First-principles data

TaZr2Si2 in P4/mbm, #127 by linear response in r²SCAN -> electron-phonon coupling λ in r2SCAN 0.18